crystal & space group & method & result \\
\hline
Al9 La1 Rh2 & #141 & r²SCAN & ε$_{2}$^inter(3 eV) 16; ε$_{2}$^inter(5 eV) 9.5 \\
Mg5ZnGa6 & Immm & r²SCAN & ε$_{2}$^inter(3 eV) 11; ε$_{2}$^inter(5 eV) 2.0 \\
Cd4 Pd13 Pr6 & #229 & r²SCAN & ε$_{2}$^inter(0.5 eV) 35; ε$_{2}$^inter(0.75 eV) 53; ε$_{2}$^inter(1 eV) 32; ε$_{2}$^inter(1.25 eV) 25; ε$_{2}$^inter(1.5 eV) 25; ε$_{2}$^inter(2 eV) 18 \\
Ca1 Ge2 Li1 & #62 & r²SCAN & ε$_{2}$^inter(3 eV) 14; ε$_{2}$^inter(5 eV) 8.6 \\
C1 Ge1 Nb1 Ti1 & #187 & r²SCAN & ε$_{2}$^inter(0.5 eV) 38; ε$_{2}$^inter(0.75 eV) 35; ε$_{2}$^inter(1 eV) 38; ε$_{2}$^inter(1.25 eV) 28; ε$_{2}$^inter(1.5 eV) 19; ε$_{2}$^inter(2 eV) 16 \\
MgAg2In2 & P-3m1 & r²SCAN & ε$_{2}$^inter(3 eV) 12; ε$_{2}$^inter(5 eV) 2.2 \\
Al6 Pd5 Rh1 & #65 & r²SCAN & ε$_{2}$^inter(3 eV) 6.5; ε$_{2}$^inter(5 eV) 5.2 \\
Ru1 Sc1 Ta2 & #71 & r²SCAN & ε$_{2}$^inter(0.5 eV) 38; ε$_{2}$^inter(0.75 eV) 30; ε$_{2}$^inter(1 eV) 32; ε$_{2}$^inter(1.25 eV) 28; ε$_{2}$^inter(1.5 eV) 23; ε$_{2}$^inter(2 eV) 29 \\
As2 Ba1 Pd4 Sb1 & #123 & r²SCAN & ε$_{2}$^inter(3 eV) 7.4; ε$_{2}$^inter(5 eV) 6.5 \\
Pd1 S3 Se2 Y6 & #12 & r²SCAN & ε$_{2}$^inter(0.5 eV) 55; ε$_{2}$^inter(0.75 eV) 35; ε$_{2}$^inter(1 eV) 27; ε$_{2}$^inter(1.25 eV) 23; ε$_{2}$^inter(1.5 eV) 14; ε$_{2}$^inter(2 eV) 6.5 \\
Dy3 Ga9 Pd2 & #71 & r²SCAN & ε$_{2}$^inter(3 eV) 18; ε$_{2}$^inter(5 eV) 8.3 \\
AgSn2Se4 & Fd-3m & r²SCAN+rVV10 & ε$_{2}$^inter(3 eV) 5.2; ε$_{2}$^inter(5 eV) 13 \\
Pd8SbTe2 & C2/m & r²SCAN & ε$_{2}$^inter(0.5 eV) 87; ε$_{2}$^inter(0.75 eV) 56; ε$_{2}$^inter(1 eV) 43; ε$_{2}$^inter(1.25 eV) 34; ε$_{2}$^inter(1.5 eV) 27; ε$_{2}$^inter(2 eV) 16 \\
Ag1 La3 Ru2 & #123 & r²SCAN & ε$_{2}$^inter(0.5 eV) 52; ε$_{2}$^inter(0.75 eV) 42; ε$_{2}$^inter(1 eV) 35; ε$_{2}$^inter(1.25 eV) 31; ε$_{2}$^inter(1.5 eV) 27; ε$_{2}$^inter(2 eV) 22 \\
Ca2 Ni1 Zn2 & #12 & r²SCAN & ε$_{2}$^inter(0.5 eV) 77; ε$_{2}$^inter(0.75 eV) 48; ε$_{2}$^inter(1 eV) 33; ε$_{2}$^inter(1.25 eV) 23; ε$_{2}$^inter(1.5 eV) 18; ε$_{2}$^inter(2 eV) 13 \\
Ir2 Mg8 Ru1 & #71 & r²SCAN & ε$_{2}$^inter(3 eV) 12; ε$_{2}$^inter(5 eV) 4.2 \\